DFT results

crystal; space group; case; method; remark; result
heavily doped SiGe (F-43m) with 3.12% substitution of Ge by Bi ([Bi] = 7.3×10²⁰ cm⁻³); -; ordered alloy, periodic array of neutral dopants, at the undoped r2SCAN lattice; r2SCAN; not checked against measurements; change in Fermi level penetration into the conduction band caused by the spin–orbit interaction (undoped host, rigid-band model, matched electron concentration) 0.000 eV
an isolated pair of neutral H and Hf atoms; -; lowest electronic state found, head-on collision, by centre-of-mass energy; scalar-relativistic Hartree-Fock; not checked against measurements; "minimum interatomic separation R_min in a collision at 300 eV 0.3649 Å; minimum interatomic separation R_min in a collision at 1000 eV 0.221 Å; minimum interatomic separation R_min in a collision at 3000 eV 0.1273 Å"
OH⁻-induced Si–Si cleavage of SiH2(OH)-SiH3 in water (cluster model for Si); -; 3 further explicit waters, etchant at 1 mol/L, associative path; DLPNO-CCSD(T)/CBS//B3LYP-D4 plus ωB97M-V/SMD solvation; this method missed its lab check; relative free energy of the product complex (PC) at 25 °C, with the sum of the isolated reactants set to zero -110.3 kJ/mol
bare Cu(111) surface; -; P atom (bonded to 3 Cl, and to Cu of the surface) of intact adsorbed PCl3, coverage 1.14 per nm²; r²SCAN ΔSCF on r²SCAN+rVV10 geometries; "not checked against measurements; at best metastable, as a reacted form is lower"; "shift in P 2p3/2 core ionisation energy (binding energy plus adsorbate-free surface work function) relative to phosphorus attached to 3 Cl in PCl3 gas -2.62 eV; initial-state P 2p3/2 binding energy shift (vs. P bound to 3 Cl in gaseous PCl3, work function of the adsorbate-free surface added) 0.84 eV; screening contribution to the P 2p3/2 binding energy shift with respect to P bound to 3 Cl in gaseous PCl3, with the work function of the adsorbate-free surface added -3.46 eV"
bixbyite In2O3; Ia-3; Ni on In's site, on the In site with 6 O neighbours at a mean 2.18 Å, net spin 0 μB at charge +1 and 1 μB at charge 0; HISS + one-dimensional multiphonon theory with HSE06 coupling; "a lower electronic state was found; from an extrapolated curve; other routes probably dominate; depends on where the coupling is taken; such values missed their lab check badly, and real capture can be far faster"; direct non-radiative multiphonon capture cross-section for electrons at 300 K, defect initially in charge state +1 2.3e-18 cm²
Si; -; H_i-Sn_Si complex, charge 0, spin 1/2, about C3v symmetry, nucleus: Si with 3 Si at 2.34 to 2.35 Å and 1 Sn at 2.55 Å, 2.55 Å from the atom with the most spin, mean of 3 alike; DD-PBE0 on HSE06 geometries; "this charge is never the stable one; sensitive to the k-mesh; the isotropic part lacks core polarization"; "²⁹Si Fermi contact term -3.35 MHz; axial component b of the ²⁹Si hyperfine tensor (A∥ = a + 2b) -3.83 MHz"
N at the Σ17 (530)[001] symmetric tilt boundary in bcc Mo; -; most stable site, one solute atom per 0.87 nm²; r2SCAN; -; "closest N-Mo separation at the solute atom 2.02 Å; Bader charge of solute N -1.53 e; Voronoi volume of the N solute 9.9 Å^3"
cubic AlRu; Pm-3m, #221; in tension along [211], other stresses relaxed; r2SCAN; "run without spin, though a magnetic state lies lower at the highest stress; past the first instability in r2SCAN"; "strain energy at 15% tensile strain 190.6 meV per atom; strain energy at 17.5% tensile strain 241.4 meV per atom; strain energy at 20% tensile strain 293.2 meV per atom; strain energy at 22.5% tensile strain 344.6 meV per atom; strain energy at 25% tensile strain 394.8 meV per atom; strain energy at 27.5% tensile strain 443.3 meV per atom"
4H-SiC(0001) with bilayer-height steps and H termination away from the reaction site; -; reaction Cl* + H* → HCl(g) (recombinative desorption) at an atom of a step's edge and a top atom bonded to it (C-Cl and Si-H), 2.62 nm² cell; HSE06-D3(BJ)//r²SCAN+rVV10; "not checked against measurements; other bonds change too; the surface rearranged as it relaxed"; ΔE to the non-interacting products (reaction energy) 1.92 eV
Al(C2H5)Cl2(a) → Al(C2H5)Cl(a) + Cl(a) on the Al-terminated (110) face of Al3Ti; -; -; rev-vdW-DF2; this method missed its lab check; "forward activation barrier from the adsorbed reactant 0.21 eV; apparent activation energy relative to the gas-phase reactant -1.62 eV"
Ge; -; Te_Ge center, charge +2, no free-carrier scattering, 1e20 defects/cm³; PBEsol (partly with r²SCAN force constants) + T-matrix and Boltzmann transport; "the same calculation in r2SCAN missed its lab check on dopants that give free carriers; from a small supercell, whose images affect the defect strongly; the host's gap nearly or wholly closes in this functional"; "κL reduction at 300 K 26 %; additional thermal resistivity at 300 K 6.9 m K/kW"
Al2O3 on In0.5Ga0.5As(001) (cation-term.); -; "As atom (bonded to 2 Ga at 2.43 to 2.52 Å and 2 In at 2.64 to 2.66 Å; 4.0 Å from the defect's centre; 4.9 Å into the In0.5Ga0.5As from the interface) at an As vacancy (charge +1; 4.8 Å into the In0.5Ga0.5As from the interface) in a stack"; r²SCAN ΔSCF on HSE06 geometries; "atoms' shifts narrowly missed their lab check; one small model of the interface; the alloy is an ordered stand-in"; XPS binding-energy shift of As 3d from the same atom's defect-free value 0.42 eV
amorphous indium gallium zinc oxide with an atomic ratio of In:Ga:Zn = 2:2:1; -; 98 O atoms, defect-free, quenched sample 5; LAK on r²SCAN geometries; "such values missed their lab check; a learned potential made the glass"; "¹⁷O C_Q magnitude averaged over all sites 3.47 MHz; mean oxygen-17 quadrupolar coupling magnitude C_Q for the 54 atoms with 3 metal nearest neighbours 4.33 MHz; mean oxygen-17 quadrupolar coupling magnitude C_Q for the 44 atoms with 4 metal nearest neighbours 2.42 MHz"
amorphous indium gallium zinc oxide with an atomic ratio of In:Ga:Zn = 3:1:2; -; "In atom (bonded to 5 O; to 6 O without the defect; 2.47 Å from the defect) at an O vacancy holding one H (charge +1; as H on metal; the missing O was bonded to 3 In and 1 Zn; nearest metals Zn at 2.0 Å, In at 2.2 Å, In at 2.5 Å, In at 2.5 Å and In at 3.6 Å)"; r2SCAN; "not checked against measurements; a learned potential made the glass; without the cell's charged background, about 0.2 eV higher per unit of positive charge; with the core hole its sign may differ"; "initial-state contribution to the In 1s binding energy shift from the average over In atoms in the defect-free film -0.02 eV; defect-induced initial-state shift in the In 1s binding energy of the same atom 0.37 eV"
bare Ru(0001) surface; -; "surface Ru atom (bonded to 9 Ru, and to I of the adsorbate; level with the adsorbate-free surface's top heavy atom; one of 3 alike) beside reacted EtI (split into C2H5 (on Ru) and I (on Ru)), coverage 0.99 per nm²"; PBEsol ΔSCF on r²SCAN+rVV10 geometries; "its lab check passed, but had no case like this; other products may be lower"; "Ru 3d5/2 BE (vs. EF, one-point calibration to experiment) 279.74 eV; Ru 3d5/2 chemical shift referenced to the substrate's own Ru 3d5/2 line -0.26 eV"
fcc Ir(111) with a p(1×1) H overlayer at 1 ML coverage; -; primitive surface cell; PBEsol+SOC + Boltzmann transport; "the same calculation in r2SCAN missed its lab check; the layer's order was imposed; the layer has no moiré or disorder to scatter from"; "non-specularity 1 − p of electron scattering (0 if specular) 0.472; thickness-normalized surface resistivity contribution, Δρ·t per surface, thick film 2.94 μΩ cm nm"
wurtzite AlN with 4.17% Mg and 4.17% Sn on the cation sublattice; -; stress-free, one quasi-random Al44Mg2Sn2N48 cell; r²SCAN+rVV10; -; "mean basal-plane Born effective charge of N (⊥ c) -2.53 e; mean Z*zz of N (z ∥ c) -2.69 e"
amorphous indium gallium zinc oxide with an atomic ratio of In:Ga:Zn = 5:1:3; -; "In atom (neighbours O at 2.06, 2.13, 2.15, 2.17 and 2.20 Å; nearest metal In at 3.19 Å; 2.5 Å from the defect) at interstitial H (charge +1; as a hydroxyl; nearest metals In at 2.5 Å, In at 2.7 Å, Zn at 2.8 Å, In at 2.9 Å and In at 3.0 Å)"; r²SCAN ΔSCF; "not checked against measurements; a learned potential made the glass; without the cell's charged background, about 0.2 eV higher per unit of positive charge"; In 3d core-level shift (CLS) from the mean In binding energy in the pristine film 0.33 eV
gas-phase dissociation ZrF(NMe2)2⁻ → ZrF(NMe2)⁻ + NMe2; -; -; ωB97M-V//ωB97X-D3(BJ); not checked against measurements; 0 K dissociation energy 3.58 eV
h-BN; P63/mmc, #194; Sn_B center; HSE06; this method missed its lab check on levels; "ZPL for capture of a valence-band hole (initial charge state -1) 2.81 eV; relaxation energy for hole capture in charge state -1 0.70 eV; mean phonon energy of the q → q + 1 hole-capture transition with q = -1 85 meV; classical barrier height Eb for nonradiative h⁺ capture at q = -1 1.60 eV; luminescence band maximum for radiative capture of a hole by the defect with charge -1 2.12 eV; emission bandwidth at 300 K for hole capture by a center of charge -1 0.59 eV"
gaseous Hf(NH2)2(NMe2); -; name: diamido(dimethylamido)hafnium; B2GP-PLYP-D3(BJ)//ωB97X-D3(BJ); not checked against measurements; "vertical ionization energy 5.68 eV; adiabatic ionization energy 5.55 eV; EA_vert 0.19 eV; EA_ad 0.30 eV; anion VDE 0.49 eV"
a-SiO2 with a surface Si-CH3 concentration of 4.1 × 10¹⁴ cm⁻²; -; etch step (*O)2Si(CH3)2 + HF(g) + H2O(g) → (*O)2SiF(CH3) + CH4(g) + H2O(g) (HF replacing CH3, with H2O as the proton's relay), at the Si that starts bonded to O at 1.64, O at 1.65, C at 1.84 and C at 1.85 Å, whose 1.85 Å bond breaks, 1.45 nm² cell; HSE06-D3(BJ)//r²SCAN+rVV10; "r2SCAN+rVV10 missed its lab check on barriers; may include the release of crowding strain; one patch of a glass that a learned potential made; one site of one small amorphous model"; "activation barrier relative to the adsorbed reactants 2.20 eV; barrier height relative to the separated reactants 1.25 eV; ΔE‡_rev (adsorbed products → TS) 3.24 eV"
the reaction Pt(CH2CHCH2)2* → Pt(CH2CHCH2)(CH2CHCH)* + H* on Si-terminated PtSi(011) (axes b < a < c); -; -; harmonic transition-state theory on optB88-vdW//rev-vdW-DF2; "the same calculation in rev-vdW-DF2 missed its lab check on barriers; the barrier may be too low, as DFT didn't follow the whole path"; "log₁₀ of the forward rate constant kf (s⁻¹) at 200 °C 3.0; log₁₀ of the forward rate constant kf (s⁻¹) at 300 °C 4.6; log₁₀ of the forward rate constant kf (s⁻¹) at 400 °C 5.8; common logarithm of the rate constant of the back reaction in s⁻¹ per site, at 300 °C and unit coverages 2.7; base-10 logarithm of the reactive sticking coefficient at 300 °C 0.0"
cleavage of CH3N(CH3)CHC(CH3)O* into CH3N(CH)CH3* and CH3CO* on δ-Ni2Si(100) terminated by Ni (axis convention b < a < c); -; -; r²SCAN+rVV10//rev-vdW-DF2; not checked against measurements; reaction energy for separately adsorbed reactants and products 0.64 eV